DFT results

| Crystal | Case | Method | Remark | Result |
|---|---|---|---|---|
| free-standing (011) slab of monoclinic (P21/c) HfO<sub>2</sub> with 8 cation layers | 1 O per face in a 37 Å² surface unit cell, each replaced with 2 F | r2SCAN+rVV10 | not checked against measurements | change from the bulk in the spacing between cation layers 1 and 2 (counted from the surface, mean of both faces) -7.3 %; change from the bulk in the spacing between cation layers 2 and 3 (counted from the surface, mean of both faces) 2.7 %; change from the bulk in the spacing between cation layers 3 and 4 (counted from the surface, mean of both faces) -1.2 %; change from the bulk in the spacing between cation layers 4 and 5 (counted from the surface, mean of both faces) 0.8 % |
| free-standing (100) slab of monoclinic (P21/c) ZrO<sub>2</sub> with 6 cation layers | each surface carrying 2 added HCl per 28 Å² | r2SCAN+rVV10 | not checked against measurements | change from the bulk in the spacing between cation layers 1 and 2 (counted from the surface, mean of both faces) -0.6 %; change from the bulk in the spacing between cation layers 2 and 3 (counted from the surface, mean of both faces) -0.1 %; change from the bulk in the spacing between cation layers 3 and 4 (counted from the surface, mean of both faces) 0.0 % |
| vacuum-separated Hf<sub>0.5</sub>Zr<sub>0.5</sub>O<sub>2</sub> (111) slab containing 2 cation planes and constructed from the non-centrosymmetric orthorhombic structure (space group Pca2_1) | P ∥ c, alt. Hf/Zr planes, F⁻ ads. on (+) face, O swapped for F on (−) face, 1 each per 45 Å² | r2SCAN+rVV10 | not checked against measurements | change from the bulk in the spacing between cation layers 1 and 2 (counted from the polarization's positive face) -0.1 % |